Simulation summary

We ran r2SCAN on Co₂HfPa (012) (P2₁/m, monoclinic) (NM calculation) and found that its work function is 3.77 eV.
We ran r2SCAN on AlTiCu₂ (110) (Fm3̄m, cubic) and found that its work function is 4.63 eV.
When CrSr₃S₅ (112̄0) (P6₃/mcm, hexagonal) is calculated with r2SCAN, the work function is 2.98 eV.
We ran r2SCAN on NiMgP (112) (Pnma, orthorhombic) (NM calculation) and found that its work function is 4.09 eV.
When SnTi₃ (111) (Pm3̄m, cubic) is calculated with r²SCAN+rVV10, the work function is 4.31 eV.
We ran r2SCAN on AlAu₄Cu₅ (201) (P1̄, triclinic) and found that its work function is 4.93 eV.
We ran r2SCAN on Al₂Cu₃Sc (213̄0) (P6₃/mmc, hexagonal) and found that its work function is 4.41 eV.
We ran LDA on Pd₂Y₃ (0001) (R3̄, rhombohedral) and found that its work function is 3.38 eV.
We ran r2SCAN on the (10-12) surface of NaSc2S3 (P-3m1) and found that its work function is 3.11 eV.
When Ce₄N₃F (201) (Cmmm, orthorhombic) is calculated with r2SCAN, the work function is 2.46 eV.
As measured, In (phase not stated) has a work function of 4.12 eV (polycrystal or average over low-index faces). We ran r²SCAN+rVV10 on fcc In (111) and found that its work function is 3.96 eV.
When Cu₃Pd₂Tb (303̄1) (P6/mmm, hexagonal) is calculated with r2SCAN, the work function is 3.92 eV.